Computed values

Q: What does rVV10 give for Sc4Se3SCl4 (space group Fmm2) (+2% biaxial strain in the (001) plane, other dimensions held) (remark: without LO-TO splitting)?
A: The highest-frequency Γ mode without LO–TO splitting is 302 cm^-1.

Task: estimate the r²SCAN result for mercury(II) molybdate (space group C2/c) (+1.2% equibiaxial strain in (100)) (remark: without LO-TO splitting).
Answer: highest-frequency Γ mode without LO–TO splitting 935 cm^-1

Task: estimate the r²SCAN result for Hf1 Nb2 O7 (space group Pa-3) (at p = 6 GPa) (remark: without LO-TO splitting).
Answer: highest-frequency Γ mode without LO–TO splitting 993 cm^-1

Q: What does PBEsol give for C1 Si5 (space group P3m1) ((0001) in-plane biaxial strain of +1.6%, no out-of-plane cell relaxation) (remark: without LO-TO splitting)?
A: The highest-frequency Γ mode without LO–TO splitting is 714 cm^-1.

Q: What does HISS give for Al3 Hf2 Nb2 (space group P6/mmm) (remark: without LO-TO splitting)?
A: The highest-frequency Γ mode without LO–TO splitting is 479 cm^-1.

Task: estimate the HISS result for Pb2C (space group I-4m2) (remark: without LO-TO splitting).
Answer: highest-frequency Γ mode without LO–TO splitting 577 cm^-1

Task: estimate the r²SCAN result for barium thioaluminate (space group Cccm) (remark: without LO-TO splitting).
Answer: highest-frequency Γ mode without LO–TO splitting 520 cm^-1

Task: estimate the r²SCAN result for B1 Mg1 N2 Na1 (space group I-4m2) (remark: without LO-TO splitting).
Answer: highest-frequency Γ mode without LO–TO splitting 1711 cm^-1

Task: estimate the r²SCAN result for Au1 Pd1 Zn1 (space group I4mm) (+2.25% equibiaxial strain in (001)) (remark: without LO-TO splitting).
Answer: highest-frequency Γ mode without LO–TO splitting 188 cm^-1

Q: What does PET-OMAD-S (machine-learned potential) give for Ag1 Cu2 Pt1 (space group P-6m2) (remark: without LO-TO splitting)?
A: The highest-frequency Γ mode without LO–TO splitting is 225 cm^-1.

Q: What does r²SCAN give for As2 Au1 Ba2 Li1 (space group P-6m2) ((10-10) in-plane biaxial strain of +2%, no out-of-plane cell relaxation) (remark: without LO-TO splitting)?
A: The highest-frequency Γ mode without LO–TO splitting is 332 cm^-1.

Q: What does r²SCAN give for Rb1 Sc1 Te2 (space group R-3m) (uniaxial [1-100] strain of +0.5%) (remark: without LO-TO splitting)?
A: The highest-frequency Γ mode without LO–TO splitting is 234 cm^-1.